Calculated properties

Ni2TaGa (space group Fm-3m) by r2SCAN meta-GGA => mismatch between the occupied parts of the Ni d band and the palladium d band 0.48 eV
SbAs3Se6 (space group Cm) by r2SCAN+rVV10 => E_form -0.14 eV per atom